DFT results

As2SO6 (P21212)
functional: r2SCAN + SOC
band gap E_g including spin-orbit coupling (r2SCAN): 4.85 eV

Rb3HfF7 (Cm)
functional: r2SCAN + SOC
band gap E_g including spin-orbit coupling (r2SCAN): 6.74 eV

C8H5CrNO3 (P21/c)
functional: r2SCAN + SOC
band gap E_g including spin-orbit coupling (r2SCAN): 3.01 eV

Ba4P2O (I4mm)
functional: r2SCAN + SOC
band gap E_g including spin-orbit coupling (r2SCAN): 0.93 eV

rhombohedral trilead bis(orthophosphate)
functional: r2SCAN + SOC
band gap E_g including spin-orbit coupling (r2SCAN): 3.38 eV

Ge3TeSe2 (P21/m)
functional: r2SCAN + SOC
band gap E_g including spin-orbit coupling (r2SCAN): 0.24 eV

uranyl dichloride (Pnma)
functional: r2SCAN + SOC
band gap E_g including spin-orbit coupling (r2SCAN): 1.79 eV

YVS4 (P-1)
functional: r2SCAN + SOC
band gap E_g including spin-orbit coupling (r2SCAN): 1.50 eV

KUO2(NO3)3 (C2/c)
functional: r2SCAN + SOC
band gap E_g including spin-orbit coupling (r2SCAN): 2.67 eV

C13H8CuF3N2Se (C2/m)
functional: r2SCAN + SOC
band gap E_g including spin-orbit coupling (r2SCAN): 0.87 eV

Ba5P3H (P63/mcm)
functional: r2SCAN + SOC
band gap E_g including spin-orbit coupling (r2SCAN): 1.00 eV

Li2TlAsS4 (I-42m)
functional: r2SCAN + SOC
band gap E_g including spin-orbit coupling (r2SCAN): 1.64 eV

SrMgGe (Pnma)
functional: r2SCAN + SOC
band gap E_g including spin-orbit coupling (r2SCAN): 0.27 eV

TlSr2AcS4 (P2/m)
functional: r2SCAN + SOC
band gap E_g including spin-orbit coupling (r2SCAN): 1.17 eV

C26H24Cl6N2O2Pt (P-1)
functional: r2SCAN + SOC
band gap E_g including spin-orbit coupling (r2SCAN): 2.17 eV

C18H17ClFNOS (P21)
functional: r2SCAN + SOC
band gap E_g including spin-orbit coupling (r2SCAN): 2.95 eV